Calculated properties

crystal	space group	case	theory	density of states within about 0.2 eV of the Fermi level [states/eV per atom]
Ti4MoC4	I4/m	(001) surface, 6.5 Å film	HSE06	0.321